First-principles data

- ZnMnTe2 (Cm), on the lattice of CdMnTe2: PBEsol largest spin moment on one atom 4.074 μB
- AgSe3 (P4/mmm): PBE+D4 volume 21.6 Å³ per atom
- Ga$_{3}$Sc$_{2}$AlPN$_{5}$ (P3): PBE electron effective mass 0.46 electron masses
- Be4Se3S (P-43m), -3% biaxial strain in the (111) plane: GLLB-SC theoretical band gap 3.79 eV
- NbHfC$_{2}$ (R$\bar{3}$m): PBE density 10.34 g/cm³, mean distance to the nearest neighbour 2.268 Å, lattice constant a 3.221 Å, lattice constant c 15.84 Å, mean distance from the Hf site to its 6 nearest neighbours 2.307 Å
- MnFe2Co (R-3m), -2% uniaxial strain along [11-20]: PBE (remark: doubtful) theoretical band gap 0.00 eV
- LiNd2AgBi4 (P-4m2): rSCAN density of states within about 0.2 eV of the Fermi level 0.932 states/eV per atom, spin polarisation near the Fermi level 58.33 %, largest spin moment on one atom 2.944 μB
- FeCo2Pt2 (I4/mmm), on the lattice of FeCo2Ni2: TPSS density of states within about 0.2 eV of the Fermi level 1.197 states/eV per atom, spin polarisation near the Fermi level -23.38 %, largest spin moment on one atom 2.323 μB
- LuScSi2O7 (C2), +3% biaxial strain in the (001) plane, other dimensions held: PBEsol (remark: doubtful) electron effective mass 2.44 electron masses
- Y$_{7}$AlN$_{8}$ (Cm): r2SCAN electron effective mass 0.52 electron masses
- bismuth iron oxide (R3c), +1.5% biaxial strain in the (0001) plane: MACE-MPA-0 (machine-learned potential) (remark: not the ground state) energy relative to the unstrained cell 5.219 meV/atom, mean in-plane stress, positive in tension 4.157 GPa
- carborundum (P3m1): PBEsol density 3.222 g/cm³, mean distance to the nearest neighbour 1.885 Å, lattice constant a 3.078 Å, lattice constant c 12.59 Å, shortest distance from Si to another atom 1.884 Å; vs measured: SiC (moissanite, P63mc): density 3.22 g/cm³ (single crystal)